DFT results

crystal; symmetry; method; result
Cl8InKPu2; P2/m, No. 10; r2SCAN+rVV10; energy of formation -2.20 eV per atom
TmCuB5O10; Ibam; DFT (r2SCAN); "electron density of states mass 15 m_e; effective density of conduction states at 300 K 1.5e+21 per cm³; distance to the next conduction band of its spin 0.00 eV; distance to the conduction bottom of the other spin 3.30 eV; hole mass 8.3 m_e; hole density of states mass 4.6 m_e"
La2Ag4InGa3; P-4m2; DFT (r2SCAN); "colour CIELAB (L*) 78; colour CIELAB (a*) 0.00; colour CIELAB (b*) 8; colour CIELAB (C*) 8"
C12H22Br2MgN10O6; P-1, No. 2; r2SCAN+rVV10 shifted to the HSE06 gap; "onset of direct absorption at 1 per μm 3.88 eV; theoretical onset above band gap 0.02 eV; onset of direct absorption at 10 per μm 4.14 eV; direct absorption at 589 nm 0.00 per μm; efficiency of an ideal solar cell 0.5 μm thick by direct absorption 0.1 %"